First-principles data

Task: estimate the DFT (LDA) result for AuBiO₂ (space group P4mm, no. 99).
Answer: mean Fermi velocity 2.383 10⁵ m/s

Q: What does mBJ give for TlSe-type In₀.₅Ga₀.₅Se (-1.5% equibiaxial strain in (100))?
A: The calculated smallest direct gap is 0.232 eV.

Q: What does WC give for Cd₂HgSTe₂ (space group Imm2, no. 44)?
A: The volume is 31.2 Å³/atom.

Task: estimate the TPSS result for AsNbO₄ (space group P1̄, no. 2) (remark: doubtful: it includes the strain energy of another functional's geometry).
Answer: formation energy -1.92 eV/atom

Q: What does MACE-MPA-0 (machine-learned potential) give for BaFe₂S₄ (space group I4/m, no. 87) (ε_[001] = -0.5%, uniaxial)?
A: The volume is 20.6 Å³/atom.

Q: What does SevenNet-l3i5 (machine-learned potential) give for Ba₂ZrPbO₆ (space group P4/mmm, no. 123)?
A: The bulk modulus is 126 GPa.

Q: What does HSE06@PBE give for alpha-CsSnI3 (space group Pm-3m) (-1.2% uniaxial strain along [111])?
A: The calculated band gap is 0.79 eV.

Task: estimate the DFT-PBEsol result for a two-dimensional crystal of ordered GeS₀.₅Se₀.₅ (uniaxially strained in-plane by +1%, normal to a shortest lattice vector) (remark: doubtful).
Answer: lattice constant b 4.110 Å